[DFT (r2SCAN)] TlInSiF6 (space group P3m1): volume per atom = 15.6 Å³/atom
[r2SCAN+rVV10] CuCa (space group P63/mmc, hexagonal): volume per atom = 26.2 Å³/atom